First-principles data

## Zr₄Ga₂S (No. 12)
r2SCAN results
bulk modulus: 123 GPa

## YInTe₂ (No. 166)
HSE06 results
static permittivity: 25